Computed values

crystal & case & method & remark & result \\
\hline
N vacancy close to the Si$_3$N$_4$/GaN interface for the two polar orientations of GaN & 1.2 Å into the amorphous Si3N4 from interface 1, the Ga face, (0001), of GaN against Si3N4, at a site bonded to 1 Ga + 2 Si & HSE & one site in one model; shallow levels aren't counted & equilibrium trap charge state with the Fermi level at E$_v$ of GaN 3 e; stable charge state at the CBM of GaN -1 e \\
single Hf atom on freestanding pristine monolayer 1H-MoTe$_2$ & - & r2SCAN+rVV10 & this method missed its lab check & binding energy at the most stable site, relative to the free atom (positive = bound) 5.88 eV; lowest-energy-site energy with respect to bulk hafnium 0.80 eV \\